Calculated properties

DFT (r2SCAN) gives Tl3BiTe (#11) a total magnetic moment per atom of 0.00 μ_B/atom.